r2SCAN+rVV10 gives In$_5$NaSe$_5$S$_3$ (space group R3m) a volumetric mass density of 5.06 g/cm³, an E$_{hull}$ (compound itself excluded from the hull) of 13 meV atom⁻¹ and a cohesive energy of 3.45 eV/atom.

PBE predicts that Hf$_3$KO$_5$N (space group Pmc2$_1$) has a volumetric mass density of 8.58 g/cm³, an E$_{hull}$ (compound itself excluded from the hull) of 107 meV atom⁻¹ and a cohesive energy of 6.87 eV/atom.

PBE predicts that ZnGd$_2$S$_4$ (space group P2$_1$) has a volumetric mass density of 5.46 g/cm³ and a cohesive energy of 4.59 eV/atom.

In experiments on KMnO4 (Pnma), the cohesive energy is 3.8068 eV per atom (enthalpy of atomisation at 298 K). In experiments on KMnO4 (orthorhombic, H0_2, Pnma), the density is 2.703 g/cm³. r2SCAN gives tetragonal permanganate of potash (space group I4_1/a) a volumetric mass density of 2.77 g/cm³, an E$_{hull}$ (compound itself excluded from the hull) of 13 meV atom⁻¹ and a cohesive energy of 4.13 eV/atom.

r2SCAN predicts that TaLi$_2$NaTe$_4$ (space group P$\bar{4}$2m) has a volumetric mass density of 3.61 g/cm³, an E$_{hull}$ (compound itself excluded from the hull) of 43 meV atom⁻¹ and a cohesive energy of 3.44 eV/atom.

Experiment gives USi (Pnma) a density of 10.4 g/cm³ (orthorhombic, theoretical density). r2SCAN gives USi (space group Pnma) a volumetric mass density of 11.75 g/cm³, a cohesive energy of 5.43 eV/atom and a total DOS at the Fermi energy of 1.07 per eV per atom.

r2SCAN+U gives Co$_3$Ba$_3$O$_8$ (space group P2$_1$) a volumetric mass density of 5.99 g/cm³.

Experiment gives POBr3 (phase not stated) a density of 3.428 g/cm³ (90 K). r2SCAN+rVV10 gives POBr$_3$ (space group Pnma) a volumetric mass density of 3.49 g/cm³, an E$_{hull}$ (compound itself excluded from the hull) of 3 meV atom⁻¹ and a cohesive energy of 3.02 eV/atom.

r2SCAN+rVV10 gives AgPbSbSe3 (space group Cm) a volumetric mass density of 7.28 g/cm³ and a cohesive energy of 3.21 eV/atom.

r2SCAN predicts that Cu2O(PO4) (space group C2/m) has a volumetric mass density of 4.29 g/cm³, an E$_{hull}$ (compound itself excluded from the hull) of 51 meV atom⁻¹ and a cohesive energy of 4.57 eV/atom.

r2SCAN+U predicts that Au$_2$NiGeO$_4$ (space group P2/m) has a volumetric mass density of 10.26 g/cm³ and an E$_{hull}$ (compound itself excluded from the hull) of 20 meV atom⁻¹.

r2SCAN+rVV10 gives double perovskite InBiCs$_2$Br$_6$ a volumetric mass density of 4.47 g/cm³, an E$_{hull}$ (compound itself excluded from the hull) of 75 meV atom⁻¹ and a cohesive energy of 2.90 eV/atom.